DFT results

| Crystal | Space group | Functional | Result |
|---|---|---|---|
| rock-salt MgSe | - | LDA | binding energy of a hydrogen-like donor 16.0 meV; orbital radius of a hydrogen-like donor 26.2 Å; static permittivity that screens a point charge 17.0 |
| Bi$_2$CdS$_4$ (bismuth cadmium sulfide) | Fd-3m | r2SCAN+rVV10 | binding energy of a hydrogen-like donor 4.9 meV; orbital radius of a hydrogen-like donor 60.4 Å; static permittivity that screens a point charge 24.3 |
| Ba$_3$GaN$_3$ (barium gallium nitride) | P6$_3$/m | r²SCAN | binding energy of a hydrogen-like donor 12.4 meV; orbital radius of a hydrogen-like donor 30.0 Å; static permittivity that screens a point charge 19.0 |
| GaSi3C3N | Pmm2 | r²SCAN | binding energy of a hydrogen-like donor 44.1 meV; orbital radius of a hydrogen-like donor 16.1 Å; static permittivity that screens a point charge 10.1 |
| Zn$_4$Al$_2$SbAsSe$_4$ | C2 | r²SCAN | binding energy of a hydrogen-like donor 18.8 meV; orbital radius of a hydrogen-like donor 36.3 Å; static permittivity that screens a point charge 10.5 |
| Ba$_2$ZnS$_3$ (barium zinc sulfide) | Pnma | r²SCAN | binding energy of a hydrogen-like donor 62.3 meV; orbital radius of a hydrogen-like donor 9.4 Å |
| ordered CuIn$_{0.5}$Al$_{0.5}$Se$_{1.5}$S$_{0.5}$ | P1 | r²SCAN | binding energy of a hydrogen-like donor 16.4 meV; orbital radius of a hydrogen-like donor 41.6 Å; static permittivity that screens a point charge 10.5 |
| ordered ZnTe$_{0.125}$Se$_{0.875}$ | F-43m | r²SCAN | binding energy of a hydrogen-like donor 19.1 meV; orbital radius of a hydrogen-like donor 38.6 Å; static permittivity that screens a point charge 9.7 |
| ordered Mg$_{0.25}$Cd$_{0.75}$S | P-43m | r2SCAN+rVV10 | binding energy of a hydrogen-like donor 45.7 meV; orbital radius of a hydrogen-like donor 19.5 Å; static permittivity that screens a point charge 8.1 |
| Y$_2$ZnSe$_4$ (yttrium zinc selenide) | Cmcm | r2SCAN+rVV10 | binding energy of a hydrogen-like donor 85.1 meV; orbital radius of a hydrogen-like donor 6.5 Å; static permittivity that screens a point charge 13.0 |
| ordered CdGe$_{0.5}$Si$_{0.5}$P$_2$ | I-4 | r²SCAN | binding energy of a hydrogen-like donor 25.4 meV; orbital radius of a hydrogen-like donor 22.0 Å; static permittivity that screens a point charge 12.7 |
| NaGaAlAsTe2 | Pmm2 | r2SCAN+rVV10 | binding energy of a hydrogen-like donor 20.4 meV; orbital radius of a hydrogen-like donor 23.7 Å; static permittivity that screens a point charge 14.8 |